Computed values

DFT (r2SCAN) predicts that orthorhombic W2TaC2N [No. 38] has a heat of formation of -0.53 eV per atom.
r²SCAN+rVV10 gives tetragonal Ca4SbBr5 [No. 141] a heat of formation of -2.02 eV per atom.
DFT (r2SCAN) gives roaldite (tetrairon mononitride) a heat of formation of -0.06 eV per atom. In experiments on Fe4N (Pm-3m), the formation enthalpy is -11.1 kJ/mol (roaldite, 298.15 K).
DFT (r2SCAN) gives rhombohedral Zr7Ca2O16 [No. 148] a heat of formation of -3.69 eV per atom.